Computed values

4H-silicon carbide, Ti–Ga defect pair (Ti_Si–Ga_Si), 4H polytype, charge 0, spin 1/2, on the hexagonal site of Si and the quasi-cubic site of Si, about Cs symmetry, nucleus: C with 4 Si at 1.89 to 1.90 Å, 3.0 Å from the atom with the most spin, mean of 2 alike by r²SCAN on HSE06 geometries (remark: probably depends on the cell's size; in a test radical the isotropic part was over 25% off the all-electron value) => isotropic ¹³C hyperfine coupling a 11.5 MHz, axial ¹³C hyperfine coupling b (A∥ = a + 2b) 7.66 MHz